First-principles data

RPBE run on interstitial nitrogen in the asymmetric Σ75 52.2° grain boundary (3 -4 0)/(2 -11 10) of body-centred cubic molybdenum, number 76 of 147 candidate sites, most stable first, ranked by a machine-learned force field, solute areal density 0.67 nm⁻² (remark: not checked against measurements) finished: segregation energy from its most stable site in bulk Mo (negative if bound) = -0.89 eV